Crystal & Space group & Theory & Remark & Result & observed \\
\hline
YSi/Ge(110) interface & - & r2SCAN & - & interfacial energy per unit area (γ_int) -0.809 J m⁻² & - \\
film of NiSi2(111) on MoP2(111) & - & r2SCAN+rVV10 & - & interface separation energy 1.87 J m⁻²; d_min (film–substrate) 2.23 angstrom; ΔΦ (film relative to the substrate) -0.148 eV & - \\
BaF2(111)/LaSeF(0001) heterostructure & - & r2SCAN+rVV10 with HSE06 band edges & - & valence band step from the substrate to the film -5.30 eV; conduction band step from the substrate to the film 1.09 eV & - \\
film of Cd(0001) on AlSb(111)B, coincidence cell 2 & - & r2SCAN+rVV10 & this method failed a lab check: work of separation & interface separation energy 0.899 J m⁻² & - \\
NiTe2(0001)/cubic ZnS(111)A Schottky contact & - & r2SCAN+rVV10 with HSE06 band edges & this method failed a lab check: a barrier's change between two metals on one substrate & Ec − EF at the interface 2.50 eV; EF − Ev at the interface 0.903 eV & - \\
Fm-3m CaF2(110) on R-3m CaCN2(01-12) & - & r2SCAN+rVV10 with HSE06 band edges & - & valence band step from the substrate to the film -4.78 eV; conduction band step from the substrate to the film -0.143 eV & - \\
film of NbIr3(110) on ThO2(110) & - & r2SCAN+rVV10 & - & d_min (film–substrate) 2.12 angstrom; interface dipole potential step ΔV 2.29 eV & - \\
PbS(100)/Ba2SnO4(001) heterostructure, coincidence cell 2 & - & r2SCAN+rVV10 with HSE06 band edges & - & valence band step from the substrate to the film 2.13 eV; conduction band step from the substrate to the film -1.85 eV & - \\
MgInIO6 & P321 & r2SCAN+rVV10 & - & volume per atom 11.5 Å³ per atom & - \\
Zn(0001)/BeS(110) Schottky contact, coincidence cell 3 & - & r2SCAN+rVV10 with HSE06 band edges & this method failed a lab check: a barrier's change between two metals on one substrate & Ec − EF at the interface 1.00 eV; EF − Ev at the interface 3.08 eV & - \\
Y5Si3(10-10)/SrS(100) Schottky contact & - & r2SCAN+rVV10 with HSE06 band edges & this method failed a lab check: a barrier's change between two metals on one substrate & Ec − EF at the interface 0.821 eV; EF − Ev at the interface 2.60 eV & - \\
diboron tetrafluoride & P21/c, #14 & r2SCAN+rVV10 & - & crystal density 2.17 g/cc; decomposition energy (negative if stable) 139 meV atom⁻¹; energy of cohesion 5.19 eV per atom & density = 1.92 g/cm³ (monoclinic, calculated from unit cell) \\
film of TiB2(10-12) on SnO2(100) & - & r2SCAN+rVV10 & - & d_min (film–substrate) 1.38 angstrom; interface dipole potential step ΔV -2.57 eV & - \\
Fm-3m SrF2(111) on P4/nmm LaOBr(001) & - & r2SCAN+rVV10 & - & interface separation energy 0.194 J m⁻²; d_min (film–substrate) 3.01 angstrom; interface dipole potential step ΔV 0.0199 eV & - \\
ZnGa2GeP4 & I-42m & r2SCAN & - & crystal density 4.15 g/cc; decomposition energy (negative if stable) 1 meV atom⁻¹; energy of cohesion 3.48 eV per atom & - \\
Sc3InN(110)/AgInTe2(110) Schottky contact & - & r2SCAN+rVV10 with HSE06 band edges & this method failed a lab check: a barrier's change between two metals on one substrate & Ec − EF at the interface -0.193 eV; EF − Ev at the interface 0.990 eV & - \\
LaCuSn & P63/mmc, #194 & r2SCAN+rVV10 & - & volume per atom 24.8 Å³ per atom & - \\
film of NiSi2(111) on hexagonal BN(0001) & - & r2SCAN+rVV10 & - & d_min (film–substrate) 3.49 angstrom; interface dipole potential step ΔV 0.453 eV & - \\
amorphous Al2O3/LaSn interface & - & r2SCAN & a learned potential made the glass & workfunction of the detached gate metal 2.52 eV; unrelaxed Wad 2.13 J m⁻² & - \\
1L-WSSe/1L-HfSeS & - & r2SCAN+rVV10 with HSE06 band edges & - & conduction band step from the bottom layer to the top layer 1.39 eV & - \\
Fm-3m CeO2(110) on F-43m CdTe(110) & - & r2SCAN+rVV10 with HSE06 band edges & - & valence band step from the substrate to the film -2.16 eV; conduction band step from the substrate to the film 0.0267 eV & - \\
Fe(110)/BP(110) Schottky contact, coincidence cell 2 & - & r2SCAN+rVV10 with HSE06 band edges & this method failed a lab check: a barrier's change between two metals on one substrate & Ec − EF at the interface 1.10 eV; EF − Ev at the interface 0.854 eV & - \\
Fd-3m TiW(111) [bcc (111)] on Fm-3m CdF2(111) & - & r2SCAN+rVV10 & - & d_min (film–substrate) 1.91 angstrom; interface dipole potential step ΔV -1.32 eV & - \\
film of In(101) on Hf2N2S(01-11) & - & r2SCAN+rVV10 & - & d_min (film–substrate) 2.30 angstrom; interface dipole potential step ΔV -0.0869 eV & - \\